First-principles data

1. Pt1 U1 (0 0 1) surface [Cmcm, orthorhombic], 9.9 Å thick layer: PBEsol+SOC net spin moment 0.52 Bohr magnetons per atom
2. Fe1 Pd1 Rh1 (1 1 0) surface [P4/nmm, tetragonal], 5.7 Å thick layer: BLYP net spin moment 1.23 Bohr magnetons per atom
3. FeF2, (001) film, about 10 Å thick: HSE12s (remark: not the ground state) net spin moment 1.33 Bohr magnetons per atom
4. Gd1 Mn2 Si2 [I4/mmm, tetragonal]: DFT-PBEsol net spin moment 2.07 Bohr magnetons per atom [expt.: saturation moment per atom 0.874 μB (ThCr2Si2 type, powder, 4.2 K, at 20 kOe, Faraday method)]
5. Cr1 F6 Sr1 (11-20) surface [R-3m, rhombohedral], 3.6 Å thick layer: DFT-PBEsol net spin moment 0.25 Bohr magnetons per atom
6. Se4 V1 Zr1 [P2_1, monoclinic]: optB88-vdW net spin moment 0.17 Bohr magnetons per atom
7. Co1 Mn2 Zn1 [F-43m, cubic]: DFT-HSE06 net spin moment 2.14 Bohr magnetons per atom
8. Ga4 Mn3 (10-11) surface [R-3m, rhombohedral], 3.5 Å thick layer: DFT-HSE06 net spin moment 1.62 Bohr magnetons per atom
9. Fe2C [Pbcm], (010) surface, 7.3 Å film: DFT-r2SCAN net spin moment 1.41 Bohr magnetons per atom
10. K2 Ni1 O2 [I4/mmm, tetragonal]: DFT-r2SCAN net spin moment 0.40 Bohr magnetons per atom
11. Th3NpO4Se4 [I4mm]: DFT-r2SCAN net spin moment 0.25 Bohr magnetons per atom
12. Ba1 F4 Mn1 [Cmc2_1, orthorhombic]: r²SCAN+rVV10 (remark: not the ground state) net spin moment 0.83 Bohr magnetons per atom
13. Mn1 Re1 Si2 Sr2 [P-4m2, tetragonal]: DFT-r2SCAN net spin moment 0.49 Bohr magnetons per atom
14. Cr2 F14 Na4 Ni1 Pd1 [C2/m, monoclinic]: DFT-HSE06 (remark: doubtful: a missing or small moment may come from starting with too little spin, or none) net spin moment 0.36 Bohr magnetons per atom
15. Fe5 Ni1 Pd3 Pt1 (1 1 0) surface [P4mm, tetragonal], 3.7 Å thick layer: DFT-PBEsol net spin moment 1.78 Bohr magnetons per atom
16. Co3Ni [Pmmn], (100) surface, 4.0 Å film: mBEEF net spin moment 1.55 Bohr magnetons per atom
17. Bi3 Mn2, thin (0001)-oriented layer, ≈9-Å-thick layer: DFT-HSE06 net spin moment 1.58 Bohr magnetons per atom
18. Ti4NiGe3 [I4/mcm], (101) surface, 11.0 Å film: DFT-PBEsol net spin moment 0.00 Bohr magnetons per atom
19. Fe1 Pd4 Pt4 [I4/mmm, tetragonal]: DFT-PBEsol net spin moment 0.59 Bohr magnetons per atom
20. CoC4N2H4Cl2 [Cmmm], sheet, 2 layers: DFT-r2SCAN net spin moment 0.23 Bohr magnetons per atom
21. Fe2 Ni6 Pd1, thin (001)-oriented layer, thickness: approx. 7 Å, indexing: ordered cell: DFT (LDA) net spin moment 1.11 Bohr magnetons per atom
22. O'3-NaNiO2 [C2/m], (100) surface, 5.0 Å film: DFT-PBEsol net spin moment 0.25 Bohr magnetons per atom
23. Co4 Ni2 Pd1 Pt5 [P1, triclinic]: DFT-r2SCAN net spin moment 0.96 Bohr magnetons per atom
24. Co2 Cu5 [R-3m, rhombohedral]: DFT-PBEsol net spin moment 0.45 Bohr magnetons per atom
25. Fe2Pt6Ni [Fmmm]: DFT-PBEsol net spin moment 1.00 Bohr magnetons per atom
26. Co1 Mn2 V3 (1 1 0) surface [P4/mmm, tetragonal], 4.0 Å thick layer: DFT-PBEsol net spin moment 0.00 Bohr magnetons per atom
27. Ba3 Fe1 O8 Ru1 [R3m, rhombohedral]: WC net spin moment 0.40 Bohr magnetons per atom
28. Rb2AgVSe4 [Fddd], (100) surface, 4.4 Å film: DFT-r2SCAN net spin moment 0.25 Bohr magnetons per atom
29. Ca3CoMnO6 [R-3c]: DFT-r2SCAN net spin moment 0.55 Bohr magnetons per atom
30. CrZrTaC3 [Imm2], (010) surface, 4.5 Å film: DFT-HSE06 net spin moment 0.49 Bohr magnetons per atom
31. Co1 Ga1 Ge1 Ru1 (1 1 0) surface [F-43m, cubic], 4.2 Å thick layer: AM05 (remark: doubtful) net spin moment 0.24 Bohr magnetons per atom
32. Ce1 Cl1 Te1 (1 0 0) surface [P4/nmm, tetragonal], 6.6 Å thick layer: PBEsol+D3(BJ) net spin moment 0.33 Bohr magnetons per atom